Formula & Symmetry & Functional & Result & experimental value \\
\hline
PdAuTe$_4$ & P2/m & r2SCAN+rVV10 & density 8.70 g/cm³; energy above competing phases 3 meV/atom; cohesive energy 3.25 eV/atom; states at Fermi level 0.49 per eV per atom & - \\
DyPt2Be3 & P6/mmm & r²SCAN & density 11.33 g/cm³; states at Fermi level 0.308 per eV per atom & - \\
SrAl2 & Imma & r²SCAN & net magnetic moment 0.00 μB/atom & - \\
SnB$_2$O$_3$F$_2$ & P31m & PBE & density 4.19 g/cm³; energy above competing phases -11 meV/atom; cohesive energy 5.76 eV/atom & - \\
InI & Cmcm & r²SCAN & density 5.31 g/cm³; energy above competing phases -42 meV/atom; cohesive energy 2.37 eV/atom & density 5.32 g/cm³, cohesive energy 2.35 eV per atom \\
SrSn4Te5 & I4/m & r2SCAN+rVV10 & net magnetic moment 0.00 μB/atom & - \\
SrGaN & P4/nmm & PBEsol & logarithmic mean energy of the phonons that couple 12.5 meV; product of λ and the phonons' mean square energy 183 meV² & - \\
Sr$_2$HgSn & Fm$\bar{3}$m & r2SCAN+rVV10 & formation energy -0.76 eV/atom & - \\